[MACE-MPA-0 (machine-learned potential)] Hg₅SeTe₄ (No. 8): arithmetic mean of the Voigt and Reuss shear moduli = 14.15 GPa, aggregate Young's modulus Y (VRH) = 37.69 GPa, Hill-averaged Poisson ratio = 0.332, longitudinal sound speed in the polycrystalline material = 2.760 km/s, transverse elastic wave velocity in the polycrystal = 1.385 km/s, elastic Debye temperature θD = 140.3 K
[PET-OMat-S+D3(BJ) (machine-learned potential)] In₄GaP₄As (No. 8): arithmetic mean of the Voigt and Reuss shear moduli = 32.29 GPa, aggregate Young's modulus Y (VRH) = 83.00 GPa, Hill-averaged Poisson ratio = 0.285, empirically estimated Vickers hardness = 4.876 GPa, longitudinal sound speed in the polycrystalline material = 4.708 km/s, transverse elastic wave velocity in the polycrystal = 2.581 km/s
[SevenNet-l3i5 (machine-learned potential)] Ag₃Al₄ (No. 139): arithmetic mean of the Voigt and Reuss shear moduli = 19.67 GPa, aggregate Young's modulus Y (VRH) = 55.02 GPa, c11 = 122.4 GPa, c12 = 74.63 GPa, c13 = 78.85 GPa, c33 = 107.5 GPa
[PET-OMAD-S+D3(BJ) (machine-learned potential)] InGaS₂ (No. 160): arithmetic mean of the Voigt and Reuss shear moduli = 18.84 GPa, aggregate Young's modulus Y (VRH) = 48.80 GPa, c11 = 88.09 GPa, c12 = 33.94 GPa, c13 = 18.66 GPa, c33 = 54.16 GPa
[PET-OMat-S (machine-learned potential)] Ta₃Nb₃C₂N₄ (No. 6): arithmetic mean of the Voigt and Reuss shear moduli = 159.1 GPa, aggregate Young's modulus Y (VRH) = 402.0 GPa, Hill-averaged Poisson ratio = 0.263
[PET-MAD-S 1.6 (machine-learned potential)] LiAsSe₂ (No. 12): arithmetic mean of the Voigt and Reuss shear moduli = 14.80 GPa, aggregate Young's modulus Y (VRH) = 36.18 GPa, Hill-averaged Poisson ratio = 0.222, longitudinal sound speed in the polycrystalline material = 3.055 km/s, transverse elastic wave velocity in the polycrystal = 1.825 km/s, elastic Debye temperature θD = 213.3 K
[PBEsol] monteponite (cadmium monoxide): arithmetic mean of the Voigt and Reuss shear moduli = 49.12 GPa, aggregate Young's modulus Y (VRH) = 132.5 GPa, c11 = 217.6 GPa, c12 = 110.5 GPa, c44 = 46.40 GPa, Hill-averaged Poisson ratio = 0.349
[PET-MAD-S 1.6 (machine-learned potential)] HfMgB₄ (No. 71): arithmetic mean of the Voigt and Reuss shear moduli = 142.0 GPa, aggregate Young's modulus Y (VRH) = 329.6 GPa, highest zone-center phonon frequency of the computed cell = 688.8 cm⁻¹, excess enthalpy over a mechanical mixture of P6/mmm MgB₂ and P6/mmm HfB₂ = 8.506 meV per atom, Hill-averaged Poisson ratio = 0.161, longitudinal sound speed in the polycrystalline material = 7.088 km/s